First-principles data

Task: estimate the PBE+D3(BJ) result for monoclinic TaWMo2Se8 (space group Cm, #8) (uniaxially strained by +2.25% along [010], zero transverse strain).
Answer: mean distance to the nearest neighbour 2.544 Å, shortest distance from Ta to its first shell of neighbours 2.569 Å and longest distance from Ta to its first shell of neighbours 2.576 Å

Task: estimate the rigid-ion Morse (force field) result for Sc2GeSiO7 (space group C2/m) (C2/m order with 0% unlike pairs).
Answer: volume 12 Å³ per atom

Task: estimate the SevenNet-0 (machine-learned potential) result for orthorhombic BaGdSi4 (space group Immm, #71) (remark: doubtful: it relaxed to a cell whose proportions differ from the given one's by over 8%).
Answer: volume 23 Å³ per atom

Q: What does r²SCAN give for Pb2SnTiO6 (space group Fm-3m) (remark: doubtful: the cell is unstable against strain in DFT)?
A: The elastic constant C11 is 317.9 GPa, the elastic constant C12 is 121.0 GPa and the elastic constant C44 is -126.9 GPa.